Computed values

At the PBEsol level, Cs2InCl5 in P4/mmm (+1% uniaxial strain along [100], other dimensions held) shows a conduction-band effective mass of 0.63 m_e.
According to vdW-DF2, ZrSn2S6 in P-31m (remark: doubtful: the gap is so narrow that the bands may be inverted) has a conduction-band effective mass of 0.50 m_e.